DFT results

| formula | space group | theory | volume [Å³/atom] |
|---|---|---|---|
| GaCuTeSe | R3m | r2SCAN+rVV10 | 24.6 |
| CsBaNpBr₆ (cesium barium neptunium bromide) | P-31c | r2SCAN+U | 47.2 |
| C₁₄H₁₆O₄Se | C2/c | r2SCAN+rVV10 | 8.6 |
| Nb₂CuZn intermetallic | P4/mmm | r²SCAN | 15.3 |